Simulation summary

When an O vacancy near the interface of monoclinic-phase ZrO2(001) on an amorphous SiO2 layer (at a depth of 6.2 Å in amorphous SiO2 from interface 2, 2-fold coordinated by Si) is calculated with hybrid DFT (HSE06) (remark: one site in one model; shallow levels aren't counted; includes a wider rearrangement of the stack), the stable charge state (EF at VBM of monoclinic ZrO2) is 2 e and the charge state of lowest formation energy, Fermi level at the CBM of monoclinic ZrO2 is 0.00 e.